{"compound": "alpha-quartz SiO2", "system": "Si_i center, charge +3, spin 1/2, about C1 symmetry, nucleus: O with 2 Si at 1.60 to 1.64 Å, 3.02 Å from the atom with the most spin", "method": "r2SCAN on HSE06 geometries", "remark": "this charge is never the stable one", "CQ(¹⁷O) [MHz]": -4.80, "integrated spin magnetization in the atom's Voronoi volume [electrons]": 0.037}
{"compound": "anatase (TiO2)", "system": "Cu_Ti center, charge +2, spin 5/2, about Cs symmetry, nucleus: O with 3 Ti at 1.91 to 2.01 Å, 3.78 Å from the atom with the most spin, mean of 2 alike", "method": "r2SCAN on HSE06 geometries", "remark": "a lower, rearranged state exists", "CQ(¹⁷O) [MHz]": -1.05, "integrated spin magnetization in the atom's Voronoi volume [electrons]": 0.053}